| Formula | Symmetry | Theory | Remark | Alloy formation energy referenced to the I4/mmm phases of indium and tin [meV atom⁻¹] |
|---|---|---|---|---|
| tetragonal In-Sn compound InSn | P4/mmm, tetragonal | GGA-PBE | doubtful: the cell and its end members may not have kept one structure | 2.996 |
| tetragonal In-Sn compound InSn3 | I4/mmm, tetragonal | r2SCAN meta-GGA | doubtful | 0.836 |